crystal	space group	system	functional	remark	result
orthorhombic lithium magnesium nitride	-	neutral Li vacancy, 24-atom cell, from the pure elements	DFT-PBEsol	-	defect formation energy 1.95 eV
Ti₃W₃Al₂C₄	P3̄m1, #164	Zr on the Ti site (6-fold site), 11.1% Zr	DFT-PBE	-	density of states within about 0.4 eV of the Fermi level 0.411 states/eV per atom
GeSi₂N₄	P2₁/m, #11	-	DFT-PBEsol	-	lattice constant a 7.744 Å; lattice constant b 2.966 Å; lattice constant c 7.775 Å
TiNiSi(110) surface	F4̄3m, #216	3.9 Å film	DFT-PBE	doubtful: the gap is so narrow that the bands may be crossed or inverted	computed smallest direct gap 0.232 eV